| formula | space group | theory | mean atomic volume [Å^3/atom] |
|---|---|---|---|
| In2AlPSb2 | I-4m2 | PET-MAD-S 1.6 (machine-learned potential) | 30 |